HSE06 predicts that Cu2ZnGeSTe3 (space group Cm) (remark: doubtful: it includes the strain energy of another functional's geometry) has a formation enthalpy of -0.34 eV atom⁻¹.
vdW-DF predicts that LaZr2Ru2 (space group I4/mmm) (remark: doubtful: it includes the strain energy of another functional's geometry) has a formation enthalpy of -0.42 eV atom⁻¹.
PET-OMAD-S (machine-learned potential) gives Nb5W4 (space group I4/mmm) a formation enthalpy of -0.03 eV atom⁻¹.
LDA predicts that Ag2FeCuBi2O8 (space group P-4) (remark: doubtful: it includes the strain energy of another functional's geometry) has a formation enthalpy of -0.78 eV atom⁻¹.
PBEsol gives SrMgS2O8 (space group R-3) a formation enthalpy of -2.20 eV atom⁻¹.
optPBE-vdW gives YHfTi2N4 (space group P2/m) (remark: doubtful: it includes the strain energy of another functional's geometry) a formation enthalpy of -1.81 eV atom⁻¹.
PET-OMat-S (machine-learned potential) predicts that FePdNi (space group Imm2) has a formation enthalpy of -0.05 eV atom⁻¹.
PBEsol gives Ti3Si5C8 (space group P3m1) a formation enthalpy of -0.13 eV atom⁻¹.
r2SCAN predicts that TaWN2 (space group P-3m1) has a formation enthalpy of -0.66 eV atom⁻¹.
LDA gives PbH3F (space group Pnma) (remark: doubtful: it includes the strain energy of another functional's geometry) a formation enthalpy of -0.32 eV atom⁻¹.
vdW-DF-C09 gives delafossite CuFeO2 (space group R-3m) (remark: doubtful: it includes the strain energy of another functional's geometry) a formation enthalpy of -1.09 eV atom⁻¹. Measurements on it find a formation enthalpy of -127.3 kcal/mol (single crystal, 298 K).
HSE06 predicts that Ba2SrAg3In9 (space group Fmm2) (remark: doubtful: it includes the strain energy of another functional's geometry) has a formation enthalpy of -0.40 eV atom⁻¹.
AM05 predicts that Pd4CuNiIn6 (space group I4/mmm) (remark: doubtful: it includes the strain energy of another functional's geometry) has a formation enthalpy of -0.37 eV atom⁻¹.
revTPSS gives Ag7Al (space group I4/mmm) (remark: doubtful: it includes the strain energy of another functional's geometry) a formation enthalpy of -0.04 eV atom⁻¹.
PET-OMat-S (machine-learned potential) gives NbCu2 (space group Immm) (remark: doubtful: it relaxed to a cell whose proportions differ from the given one's by over 8%) a formation enthalpy of 0.12 eV atom⁻¹.
PBEsol gives Sc3Ir4Zn (space group R-3m) a formation enthalpy of -0.79 eV atom⁻¹.